Calculated properties

1. BiSbSe3 in Cm: HSE06+D3 energy of mixing from Bi2Se3 and Sb2Se3 in the P-3m1 structure -3.138 meV/atom